Calculated properties

Compound & Space group & System & Theory & Remark & Result \\
\hline
Li2H4TeO6 & C2/c & - & the RPA on parting layers (on PBEsol's orbitals, with r2SCAN+rVV10's spacing and relaxation) & - & exfoliation energy in the random phase approximation 59.9 meV/Å^2 \\
aluminum tantalate (AlTaO4) & #12 & (001) face & DFT-r2SCAN & with the H2O split & energy of adsorption of H2O -1.21 eV \\
purple plague (AuAl2) & - & (110) face & DFT-r2SCAN & - & specific surface energy 1.3 J m⁻² \\
BaCaAl4Si4O16 & #2 & - & DFT-r2SCAN & - & bulk elastic modulus 70 GPa \\
Mg8MoCd7AlSn15As32 & #81 & - & r2SCAN+rVV10 & - & mass density 5.01 g/cm^3; decomposition energy (negative if stable) 41 meV/atom; cohesive energy of the solid 3.14 eV/atom \\
In31Bi29O & #8 & (001) face & r2SCAN+rVV10 & - & specific surface energy 0.3 J m⁻² \\
titanium diboride (TiB2) & #141 & - & DFT-PBEsol & - & net spin moment 0.0 μ_B/atom \\
SrZnSi & #109 & - & DFT-r2SCAN & - & formation enthalpy -0.4 eV/atom \\
Ba3(O2)4 & Pmmm & - & DFT-r2SCAN & - & V/N 17 Å³ per atom \\
PbSn2GeTe4 & #160 & - & r2SCAN+rVV10 & - & mass density 6.86 g/cm^3; decomposition energy (negative if stable) 23 meV/atom; cohesive energy of the solid 3.27 eV/atom \\
Ga(NO2)3 & #167 & - & DFT-r2SCAN & - & bulk elastic modulus 14 GPa \\
Rh3CuH & P-3m1 & - & DFT-r2SCAN & - & calculated E_gap 0.0 eV \\
Ni19FeO20 & #15 & neutral Ni monovacancy, Ni-rich limit & r2SCAN+U & - & formation enthalpy 0.6 eV \\
SrLa7Cr4Ru4O24 & #1 & - & DFT-r2SCAN & - & net spin moment 0.2 μ_B/atom \\
orthorhombic perovskite calcium hafnate & - & start: r²SCAN & GW (G0W0 from r2SCAN) & - & calculated E_gap 6.9 eV \\
copper germanate (CuGeO3) & #12 & - & r2SCAN+U+rVV10 & - & maximum local magnetic moment 0.74 μB; μ0M 0.00 T; energy of the lowest non-ferromagnetic order relative to the ferromagnetic state -13 meV per magnetic atom \\
WRe4C3 & #187 & - & DFT-r2SCAN & - & mass density 17.81 g/cm^3; decomposition energy (negative if stable) 10 meV/atom; cohesive energy of the solid 7.72 eV/atom; electronic DOS g(EF) 0.21 per eV per atom \\
aluminum oxybromide (AlOBr) & #29 & - & HSE06+D3 & - & net spin moment 0.0 μ_B/atom \\
ordered SrTe0.5S0.5 & #166 & - & r2SCANh & - & formation enthalpy -2.2 eV/atom \\
Zr7Ga4C5 & #164 & - & DFT-r2SCAN & - & V/N 16 Å³ per atom \\
K3Sc3Te2Se4 & #164 & - & r2SCAN+rVV10 & - & net spin moment 0.0 μ_B/atom \\
Zr3C & R-3m & - & DFT-r2SCAN & - & modulus of elasticity in shear 46 GPa; E 122 GPa \\
Cr4Si2O9F2 & P321 & (0001) surface & r2SCAN+U+rVV10 & - & VBM depth below vacuum 8.2 eV \\
TaNbS3 & #36 & - & DFT-r2SCAN & - & mass density 6.67 g/cm^3; cohesive energy of the solid 5.91 eV/atom; electronic DOS g(EF) 0.106 per eV per atom \\